With r2SCAN+U, we obtain for Ni1 O4 Pr2 (P4_2/ncm, tetragonal) an electron density of states mass of 0.66 m_e, an effective density of conduction states at 300 K of 1.3e+19 per cm³, a distance to the next conduction band of its spin of 0.31 eV, a hole mass of 1.1 m_e, a hole density of states mass of 4.3 m_e and an effective density of valence states at 300 K of 2.3e+20 per cm³.
With r²SCAN, we obtain for Ag1 F6 Na2 (P2_1/c, monoclinic) a theoretical least direct gap of 0.86 eV.
With r²SCAN, we obtain for Ag2 Bi1 Ga2 (I4/mmm, tetragonal) a nearest neighbours (Ag–Ga) of 2.72 Å and a nearest neighbours (Ag–Bi) of 3.15 Å.
Calculations on C13H9Cl2N5OS2 (P-1, triclinic) with r2SCAN+rVV10 shifted to the HSE06 gap yield a refractive index at 589 nm (at 19° from a) of 1.71, a refractive index at 589 nm (at 24° from b) of 1.90 and a refractive index at 589 nm (at 60° from c) of 2.02.